DFT-PBEsol predicts that a sheet of ZrTiSn2S8 (+3% in-plane biaxial strain) has an average electron effective mass of 1.25 m0.

PBE+D3 gives GaAl3N4 (space group P-43m) an average electron effective mass of 0.43 m0.

DFT (LDA) gives scacchite (MnCl2) (space group R-3m) (remark: not the ground state) an average electron effective mass of 1.38 m0.

PBE+D3(BJ) predicts that Ga2AlAs3 (space group Cm) (Cm order with 50% unlike pairs) has an average electron effective mass of 0.05 m0.

DFT-PBE predicts that Mg3SSeTe (space group P3m1, no. 156) has an average electron effective mass of 0.21 m0.

vdW-DF-C09 gives Sn2GeSiO8 (space group Pmmm, no. 47) (under uniaxial strain of +1.6% in the [100] direction) an average electron effective mass of 0.18 m0.

DFT-r2SCAN predicts that LaScO3 (space group P3m1, no. 156) has an average electron effective mass of 1.03 m0.

DFT-r2SCAN predicts that H4NF Ih (biaxial ε_∥ = +0.5%, (0001) plane) has an average electron effective mass of 0.63 m0.